According to r2SCAN, Cs2Sn2IBr4Cl (P4/mmm) (2 + 2 superlattice) has a formation energy per atom of -1.44 eV/atom.

According to PBEsol, Mo3Nb2W3 (R-3m, rhombohedral) ((2,2) superlattice) has a mean atomic volume of 15.9 Å³ per atom.

According to SevenNet-0 (machine-learned potential), B4CoFePdPt (Pm, monoclinic) ((1,1) superlattice) (remark: doubtful: it relaxed to a cell whose proportions differ from the given one's by over 8%) has a Voigt–Reuss–Hill shear modulus of 39.50 GPa, a modulus of elasticity (Hill average) of 111.5 GPa and a largest normal-mode wavenumber at the simulation cell's Brillouin-zone center of 620.4 cm-1.

At the PBE level, CoCu2Ni (P2/m, monoclinic) ((1,1) superlattice) shows a DOS within ~0.4 eV of EF of 0.856 states/eV per atom, a spin polarization near the Fermi level of -57.42 % and a maximum site-projected spin moment of 1.701 μ_B.

According to r2SCAN+D4, AlB2InSb4 (P-4m2, tetragonal) ((1,1) superlattice) has a calculated band gap of 0.00 eV.

At the PET-OMAD-S+D3(BJ) (machine-learned potential) level, HfSSe (P3m1, trigonal) ((3,3) superlattice) shows a bulk elastic modulus of 46 GPa.

According to LDA, a 2D sheet of bismuth sulfide (Bi2S3) (parallel bilayer, S-on-S stacking) has a CBM depth below vacuum of 5.62 eV.

At the PBE level, AuPtY2Zn2 (P4mm, tetragonal) ((1,1) superlattice) shows a DOS within ~0.4 eV of EF of 0.400 states/eV per atom.

At the PBE+D3(BJ) level, a 2D sheet of SSeW (180°-twisted bilayer, S-on-W stacking) shows a lattice parameter along the a axis of 3.216 Å, a mean distance to the closest neighbouring atom of 2.454 Å, a thickness excluding van der Waals radii of 9.510 Å and a center-to-center interlayer distance of 6.247 Å.

At the MACE-MPA-0+D3(BJ) (machine-learned potential) level, AlGaP2 (P-4m2, tetragonal) ((2,2) superlattice) shows a bulk elastic modulus of 93 GPa.

According to LDA, a 2D sheet of SeTeW (180°-twisted bilayer, Te-on-Se stacking) (remark: doubtful) has a CBM depth below vacuum of 4.41 eV.

According to r2SCAN+D3(BJ), GaIn3S2SeTe (P3m1, trigonal) ((2,2) superlattice) has a CBM effective mass of 0.16 m_0.

According to RPBE, AlCTi2 MAX phase (P6_3/mmc, hexagonal) (remark: doubtful: it includes the strain energy of another functional's geometry) has a formation energy per atom of -0.72 eV/atom.

At the PBEsol level, AlBi2O6Sc (R3, rhombohedral) ((2,2) superlattice) (remark: doubtful) shows a harmonic mean of the directional hole effective masses of 2.215 m_0.

According to r2SCAN, La4BiSbO4 (P4/nmm) (2 + 2 superlattice) has a mass per unit volume of 6.762 g/cm3, a mean distance to the closest neighbouring atom of 2.628 Å, a lattice parameter along the a axis of 4.062 Å, a cell parameter along the c axis of 28.29 Å, an avg. distance from Bi to its 20 NNs of 3.951 Å and an avg. distance from Sb to its 20 NNs of 3.889 Å.

At the PBE level, BInP2 (P-4m2, tetragonal) shows a mass per unit volume of 4.309 g/cm3, a mean distance to the closest neighbouring atom of 2.188 Å, a lattice parameter along the a axis of 3.593 Å, a cell parameter along the c axis of 5.598 Å and an avg. distance from B to its 4 NNs of 2.083 Å.